[r²SCAN+rVV10] Ca₂LiO₄Tl [#139]: B_0 = 110 GPa
[r2SCAN meta-GGA] LaMn2AsN [Cmcm]: B_0 = 102 GPa